HSE06 hybrid DFT predicts that the (100) surface of francium cadmium phosphide FrCdP in P4/nmm (film 11.2 angstroms in thickness) has a surface energy of 0.37 J/m².

DFT (PBEsol) gives an ordered CdSe0.8Te0.2(100) slab in I-4 (film 14.6 angstroms in thickness) a surface energy of 0.60 J/m².

DFT (PBEsol) predicts that the (101) surface of praseodymium iron silicide PrFe2Si2 in I4/mmm (film 7.3 angstroms in thickness) has a surface energy of 2.44 J/m².

DFT-LDA gives an intermetallic CaAu3Zn3(0001) slab in P63/m (film 10.5 angstroms in thickness) (remark: doubtful: it includes the strain energy of another functional's geometry) a surface energy of 1.30 J/m².